bare TiN(100), reaction RuO4 → RuO3* + O* at a full inhibitor layer of diethyl sulfide (bound by Et2S → C2H5S* + C2H5*; 2.2 per nm²), less one molecule per cell,, 1.78 nm² cell, gas at 10 Pa
functional: transition-state theory on optB88-vdW//r2SCAN+rVV10
remark: not checked against measurements; from a constrained structure, not a true saddle; no saddle was found; with estimated vibrations
log10 of the reaction probability per collision (250 °C): 0.0

bare Co(0001), reaction Mo(PhEt)2 → Mo(PhEt)* + PhEt* (Mo(PhEt)2 = bis(ethylbenzene)molybdenum), 1.47 nm² cell, gas at 10 Pa
functional: transition-state theory on rev-vdW-DF2//r2SCAN+rVV10
remark: this method missed its lab check on sticking probabilities; a structure isn't fully relaxed; from a constrained structure, not a true saddle; with estimated vibrations
log10 of the reaction probability per collision (250 °C): 0.0

bare Mo(110) slab, reaction AlCl3 → AlCl* + Cl* + Cl*, 1.12 nm² cell, gas at 10 Pa
functional: transition-state theory on r2SCAN+rVV10
remark: this method missed its lab check on sticking probabilities; an upper limit; no saddle was found
log10 of the reaction probability per collision (250 °C): 0.0

clean amorphous HfO2, reaction [C4H9S]* + Hf(NMe2)4 → NMe2* + [C4H9S]Hf(NMe2)3 (Hf(NMe2)4 = tetrakis(dimethylamido)hafnium) at a full inhibitor layer of butanethiol (bound by BuSH → C4H9S* + H*; 0.8 per nm²), 1.19 nm² cell, gas at 10 Pa
functional: transition-state theory on ωB97M-V//r2SCAN+rVV10
remark: not checked against measurements; no saddle was found; one patch of a glass that a learned potential made; the products lie above the transition state; with estimated vibrations
log10 of the reaction probability per collision (250 °C): -2.0

amorphous Al2O3 with 7.2 OH per nm², reaction [C6H5N]H* + MoO2(acac)2 → [C6H5N]MoO2(acac)* + Hacac (MoO2(acac)2 = bis(acetylacetonato)dioxomolybdenum) at a full inhibitor layer of aniline (bound by aniline + OH* → C6H6N* + H2O; 4.5 per nm²), 1.11 nm² cell, gas at 10 Pa
functional: transition-state theory on rev-vdW-DF2//r2SCAN+rVV10
remark: not checked against measurements; from a constrained structure, not a true saddle; one patch of a glass that a learned potential made; the slab has a lower form; with estimated vibrations
log10 of the reaction probability per collision (250 °C): -48.3